Compound, Case, Method, Remark, Isotropic ²⁷Al hyperfine coupling a [MHz], Axial ²⁷Al hyperfine coupling b (A∥ = a + 2b) [MHz]
corundum (alumina), "P on the Al site (P_Al), charge -1, spin 1/2, about C3 symmetry, nucleus: Al with 6 O at 1.87 to 1.98 Å, 3.18 Å from the atom with the most spin", DD-PBE0 on HSE06 geometries, the isotropic part lacks core polarization, -6.09, 0.93